3C-SiC in F-43m, Mg on Si's site, 3C polytype, charge -1, spin 1/2, about C3v symmetry, nucleus: Si with 4 C at 1.88 to 1.89 Å, 4.59 Å from the atom with the most spin, mean of 3 alike / r2SCAN on HSE06 geometries (remark: the isotropic part lacks core polarization) / isotropic hyperfine interaction with the ²⁹Si nucleus -2.45 MHz / anisotropic part b of the silicon-29 hyperfine interaction (where A∥ = a + 2b) -1.30 MHz